DFT results

1. model SiOCH surface (methylated a-SiO2, 2.8 Si-CH3 and 1.4 OH per nm²) bearing O-MoOF3* formed from O-H* and MoOF4 with release of HF, reaction MoOF3* + H2 → MoHOF2* + HF, cell footprint 1.45 nm²: r²SCAN+rVV10 (remark: one patch of a glass that a learned potential made; the reference surface relaxed to a lower form; the slab may have a lower form) length of the new Mo-H bond in the product 1.70 Å
2. β-Si3N4(0001) with 6.0 OH and 6.0 NH per nm², carrying the product of O-H* + MoF6 → O-MoF5* + HF, reaction MoF5* + H2 → MoHF4* + HF, cell footprint 1.50 nm²: r²SCAN+rVV10 (remark: the slab has a lower form) length of the new Mo-H bond in the product 1.66 Å
3. amorphous Al2O3 with 7.2 OH per nm², carrying the product of MoCl5 → MoCl4* + Cl* (with one of the surface's O pulled off it and onto the Mo in the product's settled form, so that the unit has no bond to the surface), reaction MoOCl4* + H2 → MoHOCl3* + HCl, cell footprint 1.11 nm²: r²SCAN+rVV10 (remark: one patch of a glass that a learned potential made; the precursor's own reaction is doubtful; the slab has a lower form) length of the new Mo-H bond in the product 1.71 Å
4. hydroxylated monoclinic ZrO2(-111), with 4.5 bridging OH per nm², carrying the product of O-H* + MoO2Cl2 → O-MoO2Cl* + HCl, reaction MoO2Cl* + H2 → MoHO2* + HCl, cell footprint 1.33 nm²: r²SCAN+rVV10 (remark: the precursor's own reaction is doubtful) length of the new Mo-H bond in the product 1.73 Å